Simulation summary

crystal; symmetry; system; method; remark; result
CdHg2ZnS4; Cm, no. 8; -; rMS-RPBEl; doubtful: it includes the strain energy of another functional's geometry; formation energy per atom -0.32 eV per atom
KPtO6I; P312; +0.75% biaxial strain in the (11-20) plane; DFT (PBEsol); -; low-frequency dielectric constant 7.4
HgBe3S3Se; R3m, no. 160; -1% uniaxial strain parallel to [11-20]; vdW-DF2; -; mean atomic volume 18.8 Å^3/atom
ScInSe2; P63/mmc; -1% biaxial strain in the (0001) plane; r2SCAN+rVV10; -; mean atomic volume 24.5 Å^3/atom